Calculated properties

C8H6O5Zn [C2/c] by r²SCAN+rVV10 -> 2p orbital population per O atom (occupied states) 4.9, occupied O 2p band centre relative to the VBM -3.52 eV